Calculations on InSiTe3 (R-3) with r2SCAN+rVV10 yield a volume of 31.3 Å³/atom.

With DFT-r2SCAN, we obtain for Ba3Sn3N4 (C2/m) a volume of 23.8 Å³/atom.